Simulation summary

[r²SCAN+D4] Bi₃O₄I (space group P4/mmm): lowest zone-centre optical mode frequency = 56 1/cm, wavenumber of the highest vibrational mode at the Brillouin zone center with TO–LO splitting = 498 1/cm
[r2SCAN meta-GGA] Sc₃Zr₃C₂S₄ (space group R3m): lowest zone-centre optical mode frequency = 73 1/cm, highest Γ-point phonon frequency without LO–TO splitting = 538 1/cm